Simulation summary

* pristine Co(0001), surface Co atom (bonded to H and 9 Co; level with the adsorbate-free surface's top heavy atom; one of 2 alike) beside reacted MeSH (split into CH3S (on Co) and H (on Co)), coverage = 1.19/nm2: RPBE ΔSCF on r2SCAN+rVV10 geometries (remark: its lab check passed, but had no case like this; other products may be lower; about the mean of a spin-split line) Co 2p3/2 chemical shift referenced to the substrate's own Co 2p3/2 line -0.13 eV
* Si-terminated bare CoSi2(111) surface (outermost trilayer Si-Co-Si), surface Co atom (bonded to 7 Si, and to S of the adsorbate; 0.7 Å below the adsorbate-free surface's top heavy atom) beside reacted SOCl2 (split into OS (on Co and Si) and 2 × Cl (on Co and Si)), coverage = 0.91/nm2: PBEsol ΔSCF on r2SCAN+rVV10 geometries (remark: its lab check passed, but had no case like this; other products may be lower) Co 2p3/2 chemical shift referenced to the substrate's own Co 2p3/2 line 0.00 eV